Computed values

formula, space group, case, functional, remark, heat of formation [eV/atom]
C₂CdN₂Se₂, "P2₁/c, #14", -, PBEsol+D3(BJ), doubtful: it includes the strain energy of another functional's geometry, 0.4
RbAgCu2H4, F-43m, -, PET-OMat-S (machine-learned potential), -, 0.2
AuPF₆, "Fm3̄m, #225", -, RPA@r2SCAN, doubtful: it includes the strain energy of another functional's geometry, -2.0
Cs₄RbAuO₂S, "P4/mmm, #123", -, hybrid DFT (HSE06), -, -1.0
AlBNSb, "P3m1, #156", -, DFT (PBEsol), -, -0.1
Ag₂InGaS₄, "P3̄m1, #164", -, SevenNet-0 (machine-learned potential), -, -0.4
Zn₃AsCl₃, "Pm, #6", -, hybrid DFT (HSE06), -, -0.9
Ta₂W₃Sn, "Cmmm, #65", -, PET-OMat-S (machine-learned potential), -, 0.2
Sr₂AgAuO₄, "C2/m, #12", -, hybrid DFT (HSE06), -, -1.5
Co₂Cu₃Ni₃, "Pm, #6", -, PET-OMat-S (machine-learned potential), -, 0.1
ordered ScSn₀.₇₅Ge₀.₂₅, "Pmm2, #25", -, r2SCAN-L, doubtful: it includes the strain energy of another functional's geometry, -0.6
C₁₆H₁₄IN₃S₂, "P1, #1", -, PBEsol+D3(BJ), doubtful: it includes the strain energy of another functional's geometry, 0.0
Sr₂CaGa₂As₄, "C2/m, #12", -, PET-MAD-S 1.6 (machine-learned potential), -, -1.0
Ta₃W₁₃, "Amm2, #38", -, DFT (PBEsol), -, -0.1
HfW2Se8, P-3m1, -, r2SCAN+D3(BJ), -, -0.3
C₁₂H₁₀Br₂CdN₂O₄, "P1̄, #2", -, DFT (PBEsol), doubtful: it includes the strain energy of another functional's geometry, -0.4
CaBeAsH, P3m1, -, DFT (r2SCAN), -, -0.9
Mg₃ZnSTe₃, "R3m, #160", -, PET-OMat-S (machine-learned potential), -, -0.9
ZrTiW₂C₃, "Cm, #8", -, RPA@r2SCAN, -, -0.5
Sc2WMo, P4mm, -, MACE-MPA-0 (machine-learned potential), -, 0.0
NiRhPdGa, "F4̄3m, #216", -, OFR2, -, -0.3
CsTlRuF₆, "F4̄3m, #216", -, DFT (LDA), doubtful: it includes the strain energy of another functional's geometry, -2.3
TlCrF₆, "R3̄, #148", -, RPA@r2SCAN, doubtful: it includes the strain energy of another functional's geometry, -2.3
Ba₃Mg₃In₂Ga, "P6̄2m, #189", -, hybrid DFT (HSE06), -, -0.3
Ta₂Nb₃Pd, "Cmmm, #65", -, r2SCAN+rVV10, -, -0.1
InAl4As4Sb, R3m, -, MACE-MPA-0 (machine-learned potential), -, -0.3
Sr₂Mn₃Sb₂O₂, "I4/mmm, #139", spins ferromagnetic, DFT (r2SCAN), -, -1.4
MoNi₇, "Fm3̄m, #225", -, MS-PBEl, doubtful, 0.1
NiS₂O₇, "P1̄, #2", -, DFT (PBEsol), -, -1.2
Mg2Si2SbPAs2, P1, -, SevenNet-0 (machine-learned potential), -, -0.3
Ga2SnGeSb2Te8, Pm, -, vdW-DF2, doubtful: it includes the strain energy of another functional's geometry, 0.0
TaCu₂, "Fd3̄m, #227", -, DFT (LDA), doubtful: it includes the strain energy of another functional's geometry, 0.1